Simulation summary

With rev-vdW-DF2, we obtain for the elementary step CCHCHCCHCC* + * → CHCHC* + CCHCC* on Ru(10-15) (remark: this method missed its lab check) a forward barrier E_a,fwd, referenced to the adsorbed reactant of 1.24 eV.

With optB88-vdW//rev-vdW-DF2, we obtain for the reaction MoO2Cl2* → MoOCl2* + O* on Si-terminated tetragonal MoSi2(112) precovered with 8.1 Cl per nm² (1.24 nm² cell) (remark: the same calculation in rev-vdW-DF2 missed its lab check on clean surfaces' barriers; the surface itself rearranges; the layer rearranges into a higher form than its reference, and a lower one may exist; it may split as it lands; the layer has a lower arrangement that the search missed; may include a further rebuilding of the surface) a forward barrier E_a,fwd, referenced to the adsorbed reactant of 0.38 eV.